First-principles data

A surface Hf atom (bonded to 4 O and 2 F, and to N of the adsorbate; 0.9 Å below the adsorbate-free surface's top heavy atom; one of 2 alike) beside intact adsorbed HfCp(NMe2)3 on monoclinic HfO2(001) after fluorination, with 7.6 F atoms/nm² in bridge sites (adsorbate coverage of 0.95 per nm²) was studied in PBEsol ΔSCF on r2SCAN+rVV10 geometries (remark: its lab check passed, but had no case like this; one of several forms of this termination; the surface is metastable, as it has a lower form; its calibration, in a metal, may not carry over; less sure for a transition metal in a compound), where its binding energy Eb of the hafnium 4f7/2 level with respect to the vacuum level of the surface without adsorbates (calibrated to one measured line) equals 22.11 eV.